Simulation summary

| crystal | space group | system | method | remark | result |
|---|---|---|---|---|---|
| Zn₃MoN₄ | Pbca | - | r²SCAN | - | mass density 5.88 g/cc; energy above the lowest-energy combination of other phases 25 meV per atom; E_coh 3.98 eV atom⁻¹ |
| La₃IrO₆ | R3̄c | - | HSE | - | net magnetization 0.00 μ_B/atom |
| PbTcO₃ | P31c | (101̄0)-oriented surface | the study of adsorption in HSE06 (starting from r²SCAN's structures) | - | H₂O adsorption energy (HSE06) -0.80 eV |
| PdCd₁₅Ge₈Si₈P₃₂ | I4̄ | (102)-oriented surface | r²SCAN | - | surface energy γ 0.79 J/m2 |
| Sc₂Mg₇ | R3m | H interstitial | r²SCAN | in a cell of 18 atoms | binding energy of an extra hydrogen atom to the host lattice 1.04 eV; effective volume of one added hydrogen atom 0.6 Å³ |
| Ba₇Ga₃ | P6₃mc | - | r²SCAN+rVV10 | - | largest atomic magnetic moment 0.41 μ_B; magnetic polarization J 0.07 T; magnitude of the spin polarisation of the Fermi-level density of states 67 % |
| LiAlC | F4̄3m | (110)-oriented surface | r²SCAN | - | ionization potential (IP) 3.68 eV |
| HoPSe₄ | P1̄ | - | HSE | 4f levels left out | calculated E_g (direct) 2.04 eV; calculated electronic band gap E_g with SOC included 1.95 eV |